Within HSE06-D3(BJ)//r2SCAN+rVV10 with a ωB97M-V cluster correction, the etch step (*O)2SiF2 + HF(g) + NH3(g) → (*O)SiF3 + *OH + NH3(g) (HF breaking the Si-O back bond, with NH3 as the proton's relay; once the site has reacted with 2 HF) on bare (0001) surface of α-quartz SiO2, capped by siloxane (Si–O–Si) bridges (1.44 nm² slab model) (remark: not checked against measurements) is found to have an energy of co-adsorption of both molecules prior to reaction (exothermic negative) of -1.00 eV, a ΔE (separated reactants → separated products) of -0.27 eV and an energy of reaction from infinitely separated reactants to surface-bound products prior to desorption of -0.99 eV.

The etch step (*N)2(*NH)Si(OH) + HF(g) + HF(g) → (*N)(*NH)SiF(OH) + *NH + HF(g) (HF breaking the Si-N back bond (to *N), with a second HF as the proton's relay) on β-Si3N4(0001) with OH and NH coverages of 6.0 and 6.0 nm⁻² (1.50 nm² slab model) was studied in r2SCAN+rVV10 (remark: not checked against measurements; the surface is metastable, as it has a lower form), where its energy of co-adsorption of both molecules prior to reaction (exothermic negative) equals -1.28 eV, its ΔE (separated reactants → separated products) equals -0.15 eV, its net energy change from separated reactants to separated products at the best site located equals -0.37 eV and its energy of reaction from infinitely separated reactants to surface-bound products prior to desorption equals -0.74 eV.